First-principles data

formula & symmetry & case & theory & remark & result \\
\hline
GaInS2 & P21/m, no. 11 & biaxial ε∥ = +2.4%, (010) plane & LDA & without LO-TO splitting & highest Γ-point phonon frequency 416 1/cm \\
CdTi2 & I4/mmm, no. 139 & - & AM05 & - & heat of formation -0.1 eV atom⁻¹ \\
SnTi2PbSrO8 & Cm, no. 8 & - & r2SCAN & - & heat of formation -2.7 eV atom⁻¹ \\
Cu5IrTi2 & C222, no. 21 & - & PET-OMat-S (machine-learned potential) & - & volume 13 Å³ per atom \\
Mo4WTa & Cmmm, no. 65 & biaxial ε∥ = -2%, (010) plane & HSE06 & without LO-TO splitting & highest Γ-point phonon frequency 296 1/cm \\
SnAlAgS4 & I-4, no. 82 & - & SCAN+rVV10 & - & volume 23 Å³ per atom \\
MnPt2 & Immm & - & LDA & not the ground state & total magnetic moment per atom 1.1 μ_B/atom \\
ZrNi2Cu & I4/mmm & - & r2SCAN & - & 300 K lattice-scattering resistivity in the basal plane 14.12 micro-ohm cm; c-axis ρe-ph at 300 K 13.41 micro-ohm cm; electron-phonon interaction constant lambda 0.222; mean free path le of conduction electrons at 300 K 10.07 nm \\
InZrTi & I4mm, no. 107 & - & PBEsol & without LO-TO splitting & highest Γ-point phonon frequency 234 1/cm \\
ZnCs4P2 & R-3m, no. 166 & biaxial ε∥ = -0.8%, (0001) plane & HSE06 & - & calculated band gap 1.5 eV \\
In2ZnLa3 & P4/mmm, no. 123 & biaxial ε∥ = +1.5%, (001) plane & r2SCAN & - & DOS within ~0.2 eV of EF 0.824 states/eV per atom; strain energy 2.378 meV/atom; average in-plane stress (tensile positive) 0.824 GPa \\
YTeI & Pmmn & - & rVV10 & - & heat of formation -1.6 eV atom⁻¹ \\